DFT results

ScPt5P in P4/mmm
functional: GGA-PBEsol
elastic modulus C$_{33}$: 380.4 GPa
elastic modulus C$_{44}$: 68.69 GPa
ν$_{VRH}$: 0.336
polycrystalline longitudinal sound velocity: 4.623 km s⁻¹
aggregate shear-wave velocity V$_{S}$: 2.298 km s⁻¹
Debye temperature Θ$_{D}$ from the average sound velocity: 309.4 K

MnAl2S2Se2 in P1
functional: r²SCAN
E$_{f}$: -1.1 eV per atom

As$_{4}$HgSSc$_{4}$ in R3m
functional: r²SCAN
effective mass of electrons: 0.43 m_e

TiAs in P63/mmc
functional: r²SCAN
phonon resistivity ρ$_{ph}$ perpendicular to c at T = 300 K: 33.54 μΩ cm
c-axis ρ$_{e}$-ph at 300 K: 46.35 μΩ cm
electron-phonon coupling strength λ: 0.191
mean free path of electrons at 300 K: 6.680 nm

ordered Au$_{2}$ZrSe$_{1.5}$S$_{1.5}$ in Cm
functional: GGA-PBEsol
remark: doubtful
a: 18.80 angstrom

CsLiSe$_{2}$Zn in I-4m2
functional: PBEsol on HSE06 bands + SOC
remark: doubtful
300 K electron mobility averaged over x, y and z: 136.3 cm2/V·s
300 K electron mobility parallel to the basal plane: 147.4 cm2/V·s
electron mobility along the c axis at 300 K: 114.2 cm2/V·s

AgAlTe$_{2}$ in Pmn2$_{1}$, under biaxial strain of +1.6% in the (100) plane, other dimensions fixed
functional: PET-OMat-S (machine-learned potential)
remark: without LO-TO splitting
top zone-centre optical mode: 326 cm^-1

B20 NiSi in P2$_{1}$3, uniaxially strained by +2.4% along [001]
functional: r²SCAN
DOS within ~0.2 eV of E$_{F}$: 0.294 states/eV per atom
E$_{strain}$: 1.657 meV per atom
uniaxial stress (tension positive): 1.735 GPa

CSSc$_{2}$ in I-42d
functional: DD-r2SCANH
calculated electronic band gap: 2.0 eV

AgCuF6 in P312, +1.2% shear strain between [11-20] and [1-100]
functional: HSE
total magnetic moment per atom: 0.0 Bohr magnetons per atom

Pt$_{5}$Zn in C2/m
functional: HSE
lowest optical phonon frequency at Γ (imaginary shown as negative): 61.47 cm^-1

CuNiTaW in Pmmm
functional: r²SCAN
lowest optical phonon frequency at Γ (imaginary shown as negative): 106.9 cm^-1

AgAuCaGeTe4 in I-4
functional: HSE
effective mass of electrons: 0.13 m_e

Cu2ZnBr4 in P-42m, at 1.5 GPa
functional: HSE
change in cell volume: -5.495 %

In4P2NSb in P3m1
functional: r²SCAN
DOS within ~0.2 eV of E$_{F}$: 0.102 states/eV per atom

BFe$_{2}$In$_{2}$La in P4/mmm
functional: r²SCAN
calculated electronic band gap: 0.0 eV